Computed values

At the vdW-DF level, Ag₂Al₂Cu₃ [C2/m] shows a formation energy of -0.08 eV per atom. At the DFT-r2SCAN level, Nb₂Pd [P4/nmm] shows a formation energy of -0.24 eV per atom. According to N12, Nb2MoAlC2 [P63mc] has a formation energy of -0.53 eV per atom. At the r2SCAN+SOC level, ordered Hf₀.₅Ti₀.₅Si₂ [C2/m] (remark: doubtful: it includes the strain energy of another functional's geometry) shows a formation energy of -0.30 eV per atom.